compound; symmetry; system; theory; remark; result
Au6InSn3; Cmc21; (110) surface, 13.9 Å film; HSE06; doubtful: it includes the strain energy of another functional's geometry; surface energy 0.5 J m⁻²
GeS2; P42/nmc; Ta substituting for Ge, 1 in 8; rVV10; doubtful; "net μ_spin per cell 0.111 Bohr magnetons; maximum local spin moment 0.034 Bohr magnetons"
Gd2S3 (gadolinium(III) sulfide); Pnma; As_{S} defect (site 3 of 3), 1/24 substitution; r2SCAN; -; "net μ_spin per cell 113 Bohr magnetons; maximum local spin moment 6.811 Bohr magnetons"
Ba2IrO6; Fm-3m; neutral Ba vacancy, 72-atom cell, from the pure elements; r2SCAN+SOC; doubtful: it includes the strain energy of another functional's geometry; defect formation enthalpy ΔHf 9.1 eV
Ca3SiO4Br2; P-1; -; HSE06; doubtful: it includes the strain energy of another functional's geometry; ΔEf -2.9 eV atom⁻¹
enargite-type Cu3SbS4; -; Ta_{Sb} defect, 1/4 substitution; HSE06; -; density of states within about 0.4 eV of the Fermi energy 0.013 states/eV per atom
Mo3Si4; I4/mmm; -; r2SCAN; -; density of states within about 0.4 eV of the Fermi energy 0.245 states/eV per atom
Cr3FeCo8; Cm; -; MEAM (force field); -; average volume per atom 11 Å³/atom
AuSn2Bi (11-20); R3m; t_film = 8.5 Å; r2SCAN; doubtful; density of states within about 0.2 eV of the Fermi energy 0.576 states/eV per atom
SrPtH4; Immm; neutral Cu interstitial, 36-atom cell, from the pure elements; r2SCAN; -; defect formation enthalpy ΔHf 1.5 eV
Sr2AgBi (110); Fm-3m; t_film = 11.2 Å; optB86b-vdW; doubtful: it includes the strain energy of another functional's geometry; surface energy 0.6 J m⁻²
Sr2GeAs2; P21/c; -; PBEsol+D3(BJ); -; average volume per atom 26 Å³/atom
PbGe2F6 (010); C2/m; t_film = 10.4 Å; OFR2; -; electron affinity (EA) 2.3 eV
Ba2Cu2O3; C2/m; -; SG4; without LO-TO splitting; ω_max(Γ) 758 1/cm
Nb2Cu3Al (10-10); P63/mmc; t_film = 12.8 Å; HSE12s; -; computed band-gap energy 0.0 eV
Ra2YOsO6; Fm-3m; Cs_{Ra} defect, 1/8 substitution; r2SCAN+D3(BJ)-ATM; not the ground state; "net μ_spin per cell 11 Bohr magnetons; maximum local spin moment 1.456 Bohr magnetons"
LiCrGe2O6; C2/c; (001) surface, 5.1 Å film; PET-OMat-S (machine-learned potential); -; surface energy 1.2 J m⁻²
KPtO6I; P312; -; PBEsol; without LO-TO splitting; ω_max(Γ) 647 1/cm
Zr2Co12P7; P-6; Te_{P} defect (site 1 of 3), 1/14 substitution; PBEsol; -; "density of states within about 0.4 eV of the Fermi energy 0.746 states/eV per atom; net μ_spin per cell 5.837 Bohr magnetons; maximum local spin moment 0.412 Bohr magnetons"
SnZrBr6; C2/m; sheet, 1 ML; GLLB-SC; -; electron effective mass m* 0.81 m_e
cubic strontium titanium trioxide; -; Gd_{Sr} defect, 1/8 substitution; r2SCAN; doubtful: the cell's symmetry or starting geometry may have kept it from a lower structure; substitutional energy -0.1 eV
Cd2ZnSe3 (10-10); P31m; t_film = 6.3 Å; r2SCAN; -; valence band maximum below the vacuum level 6.2 eV
Ag2CuVTe4; P-42m; neutral Cu_{Ag} defect, 32-site supercell, all Δμ = 0 relative to the elemental phases; PBEsol; -; defect formation enthalpy ΔHf -0.2 eV
LiLa2RuO6; C2/m; Mn_{Ru} defect, 1/4 substitution; r2SCAN; not the ground state; substitutional energy -1.9 eV